Computed values

Au2MgSi2Ti in P-6m2
functional: PBEsol+SOC
density of states within about 0.2 eV of the Fermi energy: 0.428 states/eV per atom
maximum site-projected spin moment: 0.165 μB
magnitude of the largest atomic orbital magnetic moment: 0.007 μB

NbV2CN2 in Amm2
functional: OFR2
density of states within about 0.2 eV of the Fermi energy: 0.593 states/eV per atom